Q: What does DFT (PBE) give for Cl–Si–O–Si(NH)(O)–Br dimers at +2% strain?
A: The ΔE(strain + steric) is 0.83 eV per dimer and the ionization energy is 5.55 eV.

Q: What does DFT (PBE) give for the Si(NH)–O–Si dimer functionalized with H3CO (left) and NH2 (right)?
A: The ΔE(strain + steric) is 0.63 eV per dimer and the ionization energy is 3.66 eV.

Task: estimate the DFT (PBE) result for the Si(O)–S–Si dimer terminated by HO (left) and SH (right) under +0.5% strain.
Answer: ΔE(strain + steric) 1.03 eV per dimer and ionization energy 5.02 eV

Q: What does DFT (PBE) give for the −2%-strained surface terminated by HO–Si–NH–Si(NH)–OCH3 dimers?
A: The ΔE(strain + steric) is 0.84 eV per dimer and the ionization energy is 3.37 eV.

Task: estimate the DFT (PBE) result for the +0.5%-strained surface with H-Si-O-Si-NH2 dimer units.
Answer: ΔE(strain + steric) 0.00 eV per dimer

Q: What does DFT (PBE) give for Cl–Si(O)–Si–Br dimers at +0.72% strain?
A: The ΔE(strain + steric) is 0.98 eV per dimer and the ionization energy is 5.57 eV.

Task: estimate the DFT (PBE) result for the H–Si(μ-S)Si–OCH3 surface dimer.
Answer: ΔE(strain + steric) 0.17 eV per dimer

Q: What does DFT (PBE) give for the F–Si(μ-O)Si–CN surface dimer?
A: The ΔE(strain + steric) is 0.35 eV per dimer and the ionization energy is 7.67 eV.

Q: What does DFT (PBE) give for the Si–S–Si(O) dimer terminated by H (left) and OCH3 (right) at +1% strain?
A: The ΔE(strain + steric) is 0.71 eV per dimer and the ionization energy is 4.25 eV.

Task: estimate the DFT (PBE) result for the Si–O–Si(O) dimer capped with bromine on the left and hydrogen on the right.
Answer: ΔE(strain + steric) 0.86 eV per dimer

Q: What does DFT (PBE) give for the H3CO–Si(O)(O)–Si(O)(O)–PH2 dimer on a surface strained by +1.5%?
A: The ΔE(strain + steric) is 1.51 eV per dimer and the ionization energy is 3.99 eV.

Task: estimate the DFT (PBE) result for the oxygen-bridged dimer HO–Si(O)(O)–O–Si–Br on a surface strained by +0.5%.
Answer: ΔE(strain + steric) 0.34 eV per dimer